Simulation summary

When Sr2Ti2Sb2OF2 (I4/mmm) is calculated with DFT (PBEsol), the atomic volume is 19.1 Å³ per atom.
We ran MGGAC on a two-dimensional (2D) nanosheet of Mo₂S₂SeTe and found that its fraction of incident light absorbed by the unsupported film at 589 nm is 7.200 % and its fraction of incident light absorbed by the unsupported film at 193 nm is 13.90 %.
We ran SevenNet-0 (machine-learned potential) on Co₃Ni₅ (Pmm2) and found that its lowest Γ-point phonon frequency excluding acoustic modes (imaginary reported as negative) is 91.77 1/cm.
We ran AM05 on In3GaAsSb3 (R3m) (-1.6% biaxial strain in the (10-10) plane) and found that its theoretical E_g is 0.00 eV.
When MgBe₄SSe₄ (R3m) (+3% biaxial strain in the (10-10) plane) is calculated with evGW@r²SCAN, the theoretical direct gap E_g,dir is 4.116 eV.
When Ag4Fe2Sn2Se7S (Pm) is calculated with CHGNet 0.3.0 (machine-learned potential), the atomic volume is 26.3 Å³ per atom.
We ran OFR2 on Hg₂Ga₃AlIn₂ (Immm) and found that its theoretical E_g is 0.00 eV.
When Sr₂FeCuP₂ (P6̄m2) is calculated with PET-OMat-S (machine-learned potential) (remark: not the ground state), the formation enthalpy is -0.65 eV/atom.
We ran DFT (PBEsol) on Nb₃Mo₂Cu₂ (R3m) (remark: doubtful: the average over energy may be far from the value at the Fermi level itself, and can even change the other way) and found that its density of states N(E) averaged over approximately E_F ± 0.2 eV is 1.128 states/eV per atom.
When NpGa₃ (P4/mmm) (+2.25% uniaxial strain along [110], other dimensions held) is calculated with DFT (PBEsol) (remark: not the ground state), the theoretical E_g is 0.00 eV.
We ran r²SCAN+D3(BJ)-ATM on Hf₄N₂O₅ (I4cm) and found that its theoretical E_g is 3.21 eV.
We ran HSE06 hybrid DFT on Si₇Ge₂Sn₅ (R3m) (-1.6% biaxial strain in the (10-10) plane) and found that its theoretical direct gap E_g,dir is 0.230 eV.